{"formula": "tetragonal (P42/nmc) phase of Hf0.5Zr0.5O2 doped with Pb on 6.25% of cation sites, with 3.12% of the O sites vacant for charge compensation", "case": "stress-free, one quasi-random Hf15Zr15Pb2O62 cell", "xc": "r2SCAN+rVV10", "remark": "the tetragonal cell is distorted, and is tetragonal only on average", "effective coordination number of Pb": 6.0, "mean bond length of Pb [Å]": 2.443, "effective coordination number of Hf": 6.5, "mean bond length of Hf [Å]": 2.122, "effective coordination number of Zr": 6.8, "mean bond length of Zr [Å]": 2.158}